First-principles data

formula  symmetry  case  functional  remark  result
C9H7N3OSe  P-1, no. 2  -  HSE06+D3  doubtful  hole effective mass mh* harmonically averaged over directions 4.622 mₑ
Al3Sb2As  Cmcm  +2.4% uniaxial strain along [001]  r2SCAN  -  V/N 22 A^3/atom